First-principles data

A (010) slab of strontium hafnium oxide Sr3Hf2O7 (space group Ccce, #68) was studied in the study of adsorption in HSE06 (starting from r2SCAN's structures), where its adsorption energy of F by HSE06 equals 0.89 eV.

Within the study of adsorption in HSE06 (starting from r2SCAN's structures), the (111) surface of Ca6Al2O (space group C2/m) is found to have an adsorption energy of F by HSE06 of -2.90 eV.